Simulation summary

- Ag₇V₂F₉ in P1, triclinic: r2SCAN V/N 15.1 Å^3/atom
- Sc₂Pt₅Be₂Al in P4/mbm, tetragonal: r2SCAN ΔHf -1.12 eV/atom
- LaEuScZrO₆ in P2₁, monoclinic: r2SCAN V/N 13.5 Å^3/atom
- ABW-type CsAlSiO₄: r2SCAN0 net spin moment 0.00 μB per atom
- Ca₂NpN₂ in P6₃/mmc, hexagonal: r2SCAN ΔHf -1.18 eV/atom
- M-type LuTaO4 in C2/c: PBEsol, at the ground state's structure predicted Ce³⁺ 5d level position below the host CBM 0.06 eV
- NaPo in P6₃/mmc, hexagonal: r2SCAN+rVV10 ΔHf -0.69 eV/atom
- Mg₂In₂Se₅ in C2, monoclinic: DD-r2SCANH with spin-orbit coupling offset of the lowest direct gap above the band gap computed with DD-r²SCANH 0.00 eV
- iron oxychloride (FeOCl) in Pmmn, orthorhombic: r2SCAN+rVV10 mass density 3.68 g/cm3, energy above the convex hull of competing phases 6 meV/atom, cohesion energy 4.50 eV/atom [observed: density = 3.606 g/cm³ (single crystal, X-ray density)]
- TiTa₂Co₄RuB₂ in P4/mbm, tetragonal: r2SCAN maximum on-site magnetic moment 1.08 μB, saturation magnetization 0.38 T, magnitude of the spin polarization at the Fermi level 70 %, E(lowest non-FM order) − E(FM) 6.9 meV per magnetic atom
- La₂SeS₂ in Pnma, orthorhombic: HSE06 V/N 26.3 Å^3/atom
- CdI2-type cobalt(II) iodide, transition: Néel: r2SCAN linear response Curie-Weiss temperature from linear response -47 K [observed: Curie-Weiss temperature = 0 K (fit above 195 K)]
- neodymium cuprate (Nd₂CuO₄) in Cmce, orthorhombic: HSE06 (remark: 4f levels left out) calculated minimum vertical gap between the valence and conduction bands 3.53 eV
- LiNi2FeO4 in Cmmm: r2SCAN+U calculated minimum vertical gap between the valence and conduction bands 2.37 eV
- YTi₂VGe in P4/nmm, tetragonal: PBE mass density 5.41 g/cm3, energy above the convex hull of competing phases 49 meV/atom, cohesion energy 5.15 eV/atom, DOS(EF) 0.84 per eV per atom
- Cs₃Cu₇Se₆ in Cm, monoclinic, spin-paired calculation: r2SCAN+rVV10 mass density 5.91 g/cm3, cohesion energy 3.56 eV/atom, DOS(EF) 0.433 per eV per atom
- Sr₂CuBS₄ in Fddd, orthorhombic: PBE V/N 21.2 Å^3/atom
- TlAgSe in P213: HSE06 calculated VBM–CBM gap 1.64 eV
- RaMg2Cl6 in P-31m: HSE06 calculated minimum vertical gap between the valence and conduction bands 6.75 eV
- Cs₂SrO₄ in Fddd, orthorhombic: the learned potential PET-MAD, at its own relaxed structure and not DFT's V_atom (MLIP) 22.77 Å^3/atom, formation energy predicted by a machine-learning potential -1.639 eV/atom, energy relative to competing phases (MLIP) -5 meV/atom
- Tl5Tm2Bi3Te10 in Cmcm: HSE06 (remark: 4f levels left out) calculated VBM–CBM gap 0.81 eV
- AcHCl2 in P63/mmc: HSE06 V/N 28.3 Å^3/atom
- Ba2FeRuO6 in P63mc: r2SCAN mass density 6.43 g/cm3, energy above the convex hull of competing phases -10 meV/atom, cohesion energy 5.40 eV/atom
- Cs₄Mn₃V₄O₁₅ in R3̄, rhombohedral: r2SCAN+U V/N 19.6 Å^3/atom